crystal; symmetry; case; theory; result
NiPd3Se; P2_1; double counting: fixed, bands: pbesol, kelvin: 600; PBEsol+DMFT at 600 K with a fixed double counting, paramagnetic; "Eg (DMFT, paramagnetic) 0.0 eV; DMFT mass renormalization 1.92; Sommerfeld coefficient γ per formula unit from DMFT 14.2 mJ/(mol K²); max. long-lived local moment mz (DMFT, PM phase) 0.44 μB; largest instantaneous local magnetic moment along one axis from DMFT 1.03 μB"
ScFe3C; Pm-3m; double counting: fixed, bands: pbesol, kelvin: 600; PBEsol+DMFT at 600 K with a fixed double counting, paramagnetic; "Eg (DMFT, paramagnetic) 0.0 eV; DMFT mass renormalization 2.20; Sommerfeld coefficient γ per formula unit from DMFT 40.1 mJ/(mol K²); max. long-lived local moment mz (DMFT, PM phase) 0.83 μB; largest instantaneous local magnetic moment along one axis from DMFT 1.93 μB"
Y2Nb2O7; Fd-3m; double counting: following, bands: r2scan, kelvin: 600; r2SCAN+DMFT at 600 K, paramagnetic; Eg (DMFT, paramagnetic) 0.0 eV
Ti7Mn8Ga; Pm-3m; double counting: fixed, bands: r2scan, kelvin: 600; r2SCAN+DMFT at 600 K with a fixed double counting, paramagnetic; Eg (DMFT, paramagnetic) 0.0 eV
Li27Cr4N16; I-43m; double counting: fixed, bands: r2scan, kelvin: 600; r2SCAN+DMFT at 600 K with a fixed double counting, paramagnetic; "Eg (DMFT, paramagnetic) 0.0 eV; max. long-lived local moment mz (DMFT, PM phase) 0.67 μB; largest instantaneous local magnetic moment along one axis from DMFT 1.82 μB"
Mo6Fe5BeB6; Pmn2_1; double counting: fixed, bands: r2scan, kelvin: 600; r2SCAN+DMFT at 600 K with a fixed double counting, paramagnetic; "Eg (DMFT, paramagnetic) 0.0 eV; max. long-lived local moment mz (DMFT, PM phase) 0.90 μB; largest instantaneous local magnetic moment along one axis from DMFT 1.91 μB"
KSr5Ti4TaVN12; P4mm; double counting: fixed, bands: r2scan, kelvin: 600; r2SCAN+DMFT at 600 K with a fixed double counting, paramagnetic; "Eg (DMFT, paramagnetic) 0.0 eV; max. long-lived local moment mz (DMFT, PM phase) 0.52 μB; largest instantaneous local magnetic moment along one axis from DMFT 1.66 μB"
Cu3MgAl2O6; C2/m; u: 9.3, double counting: fixed, bands: pbesol, kelvin: 600; PBEsol+DMFT at 600 K with U = 9.3 eV and a fixed double counting, paramagnetic; "Eg (DMFT, paramagnetic) 0.0 eV; DMFT mass renormalization 1.57; Sommerfeld coefficient γ per formula unit from DMFT 26.5 mJ/(mol K²); max. long-lived local moment mz (DMFT, PM phase) 0.21 μB; largest instantaneous local magnetic moment along one axis from DMFT 0.65 μB"